Within rev-vdW-DF2, CH3 adsorbed on Rh(211) precovered with 1.7 hfac per nm² (1.78 nm² cell, hfac: hexafluoroacetylacetonate) (remark: this method missed its lab check on clean surfaces; the layer has a lower arrangement that the search missed; the search may have missed a lower arrangement of the layer; the clean surface's cell may differ in width) is found to have a weakening of adsorption relative to the clean surface (positive if weaker) of -0.06 eV. Indium atoms randomly occupying molybdenum lattice sites in cubic molybdenum (Mo) (Im$\bar{3}$m) (12.0 per 100 lattice sites) was studied in GGA-PBEsol, where its shortest In–In distance equals 2.78 Å, its closest In···Mo contact equals 2.72 Å and its shortest Mo–Mo distance equals 2.51 Å. The S–Sn complex (SO–SnSi) in alpha-quartz silica (charge +1, spin 1/2, about C1 symmetry, nucleus: O with 1 Si at 1.62 Å and 1 Sn at 1.91 Å, 3.04 Å from the atom with the most spin) was studied in PBEsol on HSE06 geometries, where its isotropic hyperfine parameter a for ¹⁷O equals -6.28 MHz, its anisotropic part b of the ¹⁷O hyperfine interaction (A∥ = a$_{iso}$ + 2b) equals -8.44 MHz, its e²qQ/h for ¹⁷O equals -5.41 MHz and its spin-up minus spin-down electron count in the atom's Voronoi cell equals 0.051 electrons. Within r2SCAN meta-GGA, an O atom (bonded to 1 In and 2 Ga at 1.83 to 2.02 Å) in indium gallium oxide (amorphous, 1 In per 1 Ga) (defect-free, quenched sample 7) (remark: such values missed their lab check; a learned potential made the glass) is found to have an oxygen-17 quadrupolar coupling C_Q of 5.18 MHz and an asymmetry η$_{Q}$ of the quadrupole coupling tensor of 0.29.